| crystal | symmetry | functional | calculated energy gap [eV] |
|---|---|---|---|
| Na3RhTi2S6 | C2/m, monoclinic | HSE | 0.97 |
| Na2Pt(SeO3)2 | C2/m | r²SCAN | 2.14 |